First-principles data

According to optB88-vdW//rev-vdW-DF2, SiHCH3(ads) on Mo5Si3(110) with Si termination (remark: the same calculation in rev-vdW-DF2 missed its lab check; some starts fell apart, so it may be short-lived) has a reaction energy to form it from the gases CH4, SiH4 and H2 of -0.58 eV.

According to HSE06 (relaxed in HSE06), interstitial chlorine in amorphous indium gallium zinc oxide (In:Ga:Zn = 1:2:1) (at a site where it rests at charge -1 as a chloride ion, with Cl bonded to Zn at 2.28 Å, In at 2.94 Å, Fermi level at the conduction band minimum, against ½Cl2) (remark: a learned potential made the glass; not checked against measurements; one site in one model; includes a lasting rearrangement of the glass) has a formation energy in charge state -1 of -0.94 eV.

At the RPBE//rev-vdW-DF2 level, CCHCHCHCHC adsorbed on the Ru (10-15) facet (remark: the same calculation in rev-vdW-DF2 missed its lab check) shows a formation energy with CH4(g) and H2(g) as reference states of 6.57 eV.

According to DD-PBE0, F on O's site in amorphous Ga2O3 (at an O site originally bonded to Ga at 1.86 Å, Ga at 1.86 Å, Ga at 1.91 Å, Fermi level at the conduction band minimum, against ½F2 and ½O2) (remark: a learned potential made the glass; not checked against measurements; one site in one model) has a formation energy in charge state +1 of 1.42 eV.

According to HSE06 (relaxed in HSE06), interstitial F in amorphous In-Ga-Zn oxide (In:Ga:Zn = 4:1:1) (at a site where it rests at charge -1 as a fluoride ion, with F bonded to In at 2.11 Å, In at 2.18 Å, Fermi level at the conduction band minimum, against ½F2) (remark: a learned potential made the glass; not checked against measurements; one site in one model) has a formation energy in charge state -1 of -3.24 eV.

According to optB88-vdW//rev-vdW-DF2, CH3NC(CH3)N adsorbed on the Cu (111) facet (remark: the same calculation in rev-vdW-DF2 missed its lab check) has a reaction energy to form it from the gases CH4, NH3 and H2 of 3.44 eV.

At the HSE06 (relaxed in HSE06) level, substitutional Cl at the O site in low-density amorphous InGaZnO4 (ρ = 5.53 g/cm³) (at an O site originally bonded to Ga at 1.86 Å, Zn at 1.94 Å, In at 2.32 Å, In at 2.40 Å, Fermi level at the conduction band minimum, against ½Cl2 and ½O2) (remark: a learned potential made the glass; not checked against measurements; one site in one model; a lower form of another sort isn't counted) shows a formation energy in charge state +1 of 2.17 eV.

According to optB88-vdW//rev-vdW-DF2, Mo(CO)(ads) on Mo3Si(110) with Si termination (remark: the same calculation in rev-vdW-DF2 missed its lab check) has an E_f (vs. Mo(s), CH4(g), H2O(g), H2(g)) of 2.04 eV.

At the r²SCAN+rVV10//rev-vdW-DF2 level, CHCHCHCHC adsorbed on the NiSi (010) facet terminated by nickel and silicon (b axis shortest, c axis longest) (remark: the same calculation in rev-vdW-DF2 missed its lab check; the surface itself rearranges) shows a formation energy with CH4(g) and H2(g) as reference states of 5.09 eV.

At the r²SCAN+rVV10//rev-vdW-DF2 level, MoF adsorbed on Mo(110) already carrying 8.9 C adatoms per square nanometre (1.12 nm² cell) (remark: the same calculation in rev-vdW-DF2 missed its lab check on clean surfaces; the surface itself rearranges; the layer rearranges into a higher form than its reference, and a lower one may exist; the layer has a lower arrangement that the search missed; may include a further rebuilding of the surface) shows a ΔE_f (vs. Mo(s), HF(g), H2(g)) of -1.89 eV and a change in adsorption energy relative to the clean surface (positive = weaker binding) of -1.48 eV.

According to HISS, F_O in amorphous In-Zn oxide (In:Zn = 1:3) (at an O site originally bonded to Zn at 1.98 Å, Zn at 2.03 Å, Zn at 2.04 Å, In at 2.06 Å, Fermi level at the conduction band minimum, against ½F2 and ½O2) (remark: a learned potential made the glass; not checked against measurements; one site in one model) has a formation energy in charge state +1 of -1.35 eV.

According to DD-PBE0, interstitial oxygen in amorphous indium gallium oxide (In:Ga = 1:2) (mean over sites, Fermi level at the conduction band minimum, against ½O2) (remark: a learned potential made the glass; not checked against measurements, and a related check on crystals missed) has a formation energy in charge state 0 of 1.03 eV and a formation energy in charge state -2 of -2.27 eV.

According to rev-vdW-DF2, BO(ads) on TaSi2(10-12) with Si termination (remark: this method missed its lab check) has a reaction energy to form it from the gases BH3, H2O and H2 of -1.85 eV.

According to RPBE//rev-vdW-DF2, Ti(CH3)(NH2)Cp2 adsorbed on N/Ti-terminated TiN(100) (remark: the same calculation in rev-vdW-DF2 missed its lab check) has an E_f (vs. Ti(s), CH4(g), NH3(g), H2(g)) of 12.40 eV.

At the r²SCAN+rVV10//rev-vdW-DF2 level, OSiO adsorbed on the Ir (111) facet (remark: the same calculation in rev-vdW-DF2 missed its lab check) shows a reaction energy to form it from the gases H2O, SiH4 and H2 of -1.63 eV.

According to r²SCAN+rVV10//rev-vdW-DF2, atomic H adsorbed on Si/Ti-terminated C54-TiSi2(131) (axes a < b < c) (remark: the same calculation in rev-vdW-DF2 missed its lab check) has a formation energy referenced to gas-phase H2 of -0.26 eV.